Computed values

r2SCAN run on Y2HfP3 (I4/mmm) finished: formation energy = -1.69 eV/atom